Computed values

We ran r2SCAN+rVV10 on the etch step (*O)SiF3 + ClF3(g) → *OClF2 + SiF4(g) (ClF3 breaking the last Si-O back bond; once the site has reacted with 1 HF) on amorphous SiO2 with 4.1 F per nm² (at the Si that starts bonded to F at 1.56, F at 1.57, F at 1.57 and O at 1.61 Å, whose 1.61 Å bond breaks, 1.45 nm² cell) (remark: one patch of a glass that a learned potential made; one site of one small amorphous model; the surface is metastable, as it has a lower form; charges from the smooth valence density) and found that its Bader charge of the reacting O atom at the transition state is -1.37 e, its Bader charge of the reacting Si atom at the transition state is 3.30 e, its Bader charge of the reacting Cl atom at the transition state is 1.28 e and its Bader charge of the reacting F atom at the transition state is -0.78 e.